DFT results

| Crystal | System | Functional | Remark | Result |
|---|---|---|---|---|
| Si-terminated C49-TiSi2(021) surface with one Si atom 5.1 Å below it replaced by Sc | axis setting a < c < b | rev-vdW-DF2 | the real surface would probably be partly covered by its own adatoms | Sc height above the topmost atoms of the clean surface -5.02 Å; off-centre displacement of the scandium atom 0.07 Å; closest scandium–silicon contact distance 2.63 Å; closest scandium–titanium contact distance 2.76 Å; Bader charge on Sc 1.22 e; maximum displacement of the host atoms 0.17 Å |
| substitutional Sc at the Ti site 1.3 Å below the Al-terminated Al3Ti(110) surface | - | rev-vdW-DF2 | - | Sc height above the topmost atoms of the clean surface -1.09 Å; off-centre displacement of the scandium atom 0.16 Å; closest scandium–aluminum contact distance 2.75 Å; Bader charge on Sc 1.14 e; maximum displacement of the host atoms 0.13 Å |